First-principles data

KNbO3 (potassium niobate) (Pm-3m) was studied in PBEsol (remark: doubtful), where its shortest distance from Nb to another atom equals 1.990 Å. ordered NaTa0.5Nb0.5O3 (P4mm) was studied in PBE (remark: doubtful), where its shortest distance from Nb to another atom equals 1.870 Å. Within PBEsol, NbTi3O8 (C2/m) is found to have a shortest distance from Nb to another atom of 1.987 Å. Nb2S5 (C2/m) was studied in PBE, where its shortest distance from Nb to another atom equals 2.268 Å.